{"formula": "metal-ferroelectric-metal stack of (111)-oriented Pca2_1 Hf₀.₅Zr₀.₅O₂ and Pt(111) electrodes at zero bias", "case": "6 cation planes thick, ordered alloy, fcc Pt strained to fit the film, abrupt single-domain model, polarization counted from cubic fluorite, with 1/2 H added for each outermost cation at its top interface, polarized toward the top interface", "xc": "RPBE on r2SCAN+rVV10 geometries", "remark": "not checked against measurements; an electrode reconstructed; an electrode reconstructed in the reference capacitor; includes any change in the interface's reconstruction", "energy of H addition to the stoichiometric interface, relative to H₂ at 0 K, uncorrected [eV per H added]": 0.15}